At the HSEsol level, Cs₂GaAlTe₄ [C2, no. 5] shows a net magnetic moment μ of 0.00 Bohr magnetons per atom.
According to DFT (r2SCAN), Li₄Ca₃Si₂N₆ [C2/m, no. 12] has a calculated density of 2.86 g/cc, a decomposition energy ΔE_d (compound minus competing phases) of 8 meV atom⁻¹ and a cohesive energy of the solid of 4.53 eV per atom.
According to DFT (r2SCAN), WRh7 [Fm-3m] has an atomic volume of 13.9 Å³ per atom.
Experimentally, MgSe (zinc blende, F-43m) has a band gap of 4.05 eV (300 K). According to hybrid DFT (HSE06), MgSe [P6₃/mmc, no. 194] has a calculated minimum direct band gap of 2.93 eV and a calculated E_g (with SOC) of 2.90 eV.
At the DFT (r2SCAN) level, Cu₄Si [Cmcm, no. 63] shows a K_0 of 164 GPa.
At the hybrid DFT (HSE06) level, Li₂AgSbS₄ [I4̄2m, no. 121] shows a calculated minimum direct band gap of 2.57 eV.
At the GW (G0W0 from r²SCAN) level, Tl₂CuVSe₄ [C2, no. 5] (start: r²SCAN) shows a calculated energy band gap of 1.19 eV.
At the r²SCAN0 level, Lu₅CdSc₅SiO₁₈ [Pc, no. 7] shows a calculated energy band gap of 5.82 eV.
According to r²SCAN+U+rVV10, the (2-1-11) surface of Ti2Ge2F15 [P3] (remark: perhaps lowered by a distortion) has a specific surface energy of 0.15 J m⁻².
According to DFT (r2SCAN), SrZnSe₂ [Pnma, no. 62] has an acceptor ionisation energy in the hydrogen-like model of 131.19 meV, an acceptor Bohr radius of 3.9 Å, a donor level depth E_C − E_D (hydrogenic model) of 19.42 meV, a donor Bohr radius of 26.3 Å and a static permittivity ε_s in the screened Coulomb potential of a point charge of 14.0.
According to hybrid DFT (HSE06), Rb₃Y₄Cu₆O₄I₁₃ [Pmma, no. 51] has a calculated energy band gap of 3.41 eV.
At the DFT (r2SCAN) level, Co₂Rh [Cmcm, no. 63] shows a formation energy from the elements of 0.01 eV per atom.
At the r²SCAN+rVV10 level, LiCr₄Tc(CO)₂₀(C₂HNF₂)₃(CN)F₂ [P1, no. 1] shows a formation energy from the elements of -0.73 eV per atom.
At the DFT (r2SCAN) level, Co₃IrPd₂ [Amm2, no. 38] shows an atomic volume of 13.0 Å³ per atom.
At the DFT (r2SCAN) level, ZnAl₃GeN₅ [C222₁, no. 20] shows an atomic volume of 10.8 Å³ per atom.
At the r²SCAN+rVV10 level, AgInZrS₄ [P4₁22, no. 91] shows an atomic volume of 22.4 Å³ per atom.
At the r²SCAN+rVV10 level, K₂Bi(BO₃)(CO₃) [R3̄m, no. 166] shows a splitting between the lowest and next conduction bands at the conduction band minimum of 0.59 eV, a minimum splitting between the top two valence bands near the VBM of 0.07 eV, a minimum eigenvalue of the hole effective-mass tensor of 1.63 m_0, a depth of the highest opposite-spin valence state below the valence band maximum of 0.00 eV and a vertical energy spacing from the valence band edge to the next band below of 0.08 eV.
According to DFT (r2SCAN), CsSc₆Fe₂Os₂Te₂ [P4/mmm, no. 123] has a formation energy from the elements of -0.64 eV per atom.
At the DFT (r2SCAN) level, ScRhZrRuTe2 [P21/m] shows a calculated density of 8.66 g/cc, a decomposition energy ΔE_d (compound minus competing phases) of 250 meV atom⁻¹, a cohesive energy of the solid of 5.10 eV per atom and a density of states at the Fermi level of 0.09 per eV per atom.
At the DFT (r2SCAN) level, PtGaAl [F4̄3m, no. 216] shows a K_0 of 142 GPa.
At the DFT (r2SCAN) level, Pd₉Zn₃B [P2₁/c, no. 14] shows a calculated density of 10.47 g/cc, a decomposition energy ΔE_d (compound minus competing phases) of 31 meV atom⁻¹, a cohesive energy of the solid of 4.04 eV per atom and a density of states at the Fermi level of 0.33 per eV per atom.
At the DFT (r2SCAN) level, NaBiCd₄O₄(BO₃)₂ [Pnma, no. 62] shows a K_0 of 117 GPa.
According to DFT (r2SCAN), La₄₇Ni₁₅ZnC [Cm, no. 8] (remark: the magnetic order is undecided) has a maximum on-site magnetic moment of 0.08 μB, a saturation magnetisation μ_0M_s of 0.03 T and a magnitude of the spin polarization at the Fermi level of 5 %.
According to DFT (r2SCAN), ScCoSi [Pnma, no. 62] has an atomic volume of 14.5 Å³ per atom.
According to DFT (r2SCAN), BiIrMo₃O₁₂ [R3̄, no. 148] has a net magnetic moment μ of 0.00 Bohr magnetons per atom.
According to DFT (r2SCAN), the (211) surface plane of PdTi₉O₂₀ [I4̄, no. 82] (on: cation) has an E_ad of H₂O on a metal(loid) cation of -1.36 eV, an E_ad of NH₃ on a metal(loid) cation of -2.07 eV and a relative energy of adsorption ΔE_ad(H₂O) − ΔE_ad(NH₃) at a surface metal or metalloid ion of 0.70 eV.
According to DD-r²SCANH with spin-orbit coupling, Pb2Y2O7 [Fd-3m] has a bandgap difference (lowest direct − fundamental, DD-r2SCANH) of 0.00 eV.
At the DFT (r2SCAN) level, the (031) surface plane of ThMn₂Pt₃Sb₃ [Imm2, no. 44] shows a specific surface energy of 1.03 J m⁻².
At the DFT (r2SCAN) level, half-Heusler LiGaSn shows a formation energy from the elements of -0.25 eV per atom.
At the hybrid DFT (HSE06) level, CaHfN₂ [P4/nmm, no. 129] shows a calculated minimum direct band gap of 2.85 eV.
At the r²SCAN+rVV10 level, GaAsO₃ [P1̄, no. 2] shows a shear modulus μ of 17 GPa and a Young's modulus E of 41 GPa.
According to DFT (PBEsol), the (111) surface plane of W₄BeB₄ [Cmcm, no. 63] has a workfunction of 4.83 eV.